First-principles data

| formula | symmetry | theory | result |
|---|---|---|---|
| La₂IrAl₃ | No. 166 | r2SCAN | average atomic basin volume of lanthanum from Bader analysis 21.7 Å³; average atomic basin volume of iridium from Bader analysis 30.6 Å³; average atomic basin volume of aluminum from Bader analysis 16.7 Å³ |
| Ba₈Au₂Ga | No. 8 | r2SCAN | μ_0M 0.008 T; Fermi-level spin polarization 24 % |
| CeU₂O₆ | No. 164 | r²SCAN+U | total magnetic moment per atom 0.44 Bohr magnetons per atom |
| HfZr3C4 | Pm-3m | HSE06 | theoretical bandgap energy 0.00 eV |
| Mn2Au | I4/mmm | r2SCAN | absolute value of the spin moment μ_S at the Mn site (SOC included) 3.99 μ_B |
| CaLa₂Y | No. 160 | r2SCAN | theoretical bandgap energy 0.00 eV |
| Pd₃Au | No. 44 | r2SCAN | volume-normalized absorption cross section of a small nanosphere in water (400–700 nm) 18 μm²/μm³; volume-normalized absorption cross section of a small nanosphere in water (700–1350 nm) 4.3 μm²/μm³ |
| TiPd₂Pt | No. 38 | r2SCAN | d_NN(Ti–Pd) 2.74 Å; d_NN(Ti–Pt) 2.74 Å; Pd–Pd nearest-neighbor distance 2.75 Å |